Simulation summary

| crystal | system | method | result |
|---|---|---|---|
| gaseous C(OH) | name: hydroxocarbon | ωB97M-V//ωB97X-D3(BJ) | weight of C-centered 2p orbitals in the vertical-ionization hole orbital 82 %; weight of O-centered 2p orbitals in the vertical-ionization hole orbital 8 %; weight of H-centered 1s orbitals in the vertical-ionization hole orbital 5 %; rms radius of the orbital vacated by ionization without geometry relaxation 1.2 Å |
| gaseous CdMe2 | name: dimethylcadmium | ωB97M-V//ωB97X-D3(BJ) | weight of C-centered 2p orbitals in the vertical-ionization hole orbital 88 %; weight of C-centered 2s orbitals in the vertical-ionization hole orbital 6 %; residual weight of the vertically ionized orbital after projecting out the occupied free-atom shells 5 %; rms radius of the orbital vacated by ionization without geometry relaxation 2.2 Å |